{"formula": "InGaZnO4 in a low-density amorphous state at 4.75 g/cm³", "case": "O atom (bonded to 1 In, 1 Ga and 1 Zn; 2.95 Å from the defect) at interstitial H (charge -1; as H on metal; nearest metals In at 1.8 Å, Ga at 2.7 Å, Zn at 2.8 Å, Ga at 3.1 Å and In at 3.3 Å)", "xc": "LAK on r²SCAN geometries", "remark": "such values missed their lab check; a learned potential made the glass; usually not the lowest form at this charge", "¹⁷O C_Q [MHz]": 5.34}